We ran DFT-r2SCAN on AlTa4S8 (F-43m, cubic) and found that its 450 nm reflectance is 34 %, its 550 nm reflectance is 30 %, its 633 nm reflectance is 28 % and its 650 nm reflectance is 29 %. We ran DFT-r2SCAN on Ti3Al4C6 (R-3m) and found that its 450 nm reflectance is 33 %, its 550 nm reflectance is 29 %, its 633 nm reflectance is 30 % and its 650 nm reflectance is 31 %. We ran DFT-r2SCAN on PdIn3Sn (C2/m, monoclinic) and found that its 450 nm reflectance is 75 %, its 550 nm reflectance is 76 %, its 633 nm reflectance is 75 % and its 650 nm reflectance is 76 %. We ran DFT-r2SCAN on Ca2SnGe (Amm2) and found that its 450 nm reflectance is 44 %, its 550 nm reflectance is 47 %, its 633 nm reflectance is 41 % and its 650 nm reflectance is 39 %. We ran DFT-r2SCAN on Ti3V (Fm-3m, cubic) and found that its 450 nm reflectance is 49 %, its 550 nm reflectance is 42 %, its 633 nm reflectance is 41 % and its 650 nm reflectance is 44 %. We ran DFT-r2SCAN on Sc3Rh2Zn (P4/mmm, tetragonal) and found that its 450 nm reflectance is 35 %, its 550 nm reflectance is 45 %, its 633 nm reflectance is 54 % and its 650 nm reflectance is 54 %. When La8Bi3Te4Se (R-3m, rhombohedral) is calculated with r2SCAN+rVV10, the 450 nm reflectance is 32 %, the 550 nm reflectance is 27 %, the 633 nm reflectance is 27 % and the 650 nm reflectance is 26 %. When PtBi2Te (R-3m, rhombohedral) is calculated with r2SCAN+rVV10, the 450 nm reflectance is 75 %, the 550 nm reflectance is 81 %, the 633 nm reflectance is 81 % and the 650 nm reflectance is 81 %. We ran DFT-r2SCAN on Hf2ZrSb (Cmcm, orthorhombic) and found that its 450 nm reflectance is 49 %, its 550 nm reflectance is 53 %, its 633 nm reflectance is 58 % and its 650 nm reflectance is 58 %. We ran DFT-r2SCAN on Ca2Ir3PdGe4 (P-4m2) and found that its 450 nm reflectance is 49 %, its 550 nm reflectance is 58 %, its 633 nm reflectance is 67 % and its 650 nm reflectance is 68 %. We ran DFT-r2SCAN on Ca2Cu5Zn5 (Pmmm) and found that its 450 nm reflectance is 56 %, its 550 nm reflectance is 75 %, its 633 nm reflectance is 82 % and its 650 nm reflectance is 82 %. We ran DFT-r2SCAN on coldwellite (Pd3Ag2S) and found that its 450 nm reflectance is 41 %, its 550 nm reflectance is 43 %, its 633 nm reflectance is 41 % and its 650 nm reflectance is 41 %. When Ca2SnBi2 (P63/mmc, hexagonal) is calculated with r2SCAN+rVV10, the 450 nm reflectance is 46 %, the 550 nm reflectance is 46 %, the 633 nm reflectance is 57 % and the 650 nm reflectance is 58 %. We ran DFT-r2SCAN on La6Mg23C (Fm-3m, cubic) and found that its 450 nm reflectance is 65 %, its 550 nm reflectance is 69 %, its 633 nm reflectance is 72 % and its 650 nm reflectance is 72 %. When Mg8Bi (I4/mmm, tetragonal) is calculated with DFT-r2SCAN, the 450 nm reflectance is 82 %, the 550 nm reflectance is 81 %, the 633 nm reflectance is 82 % and the 650 nm reflectance is 83 %. When BaScNi4P4 (P4/mmm, tetragonal) is calculated with DFT-r2SCAN, the 450 nm reflectance is 47 %, the 550 nm reflectance is 39 %, the 633 nm reflectance is 34 % and the 650 nm reflectance is 36 %.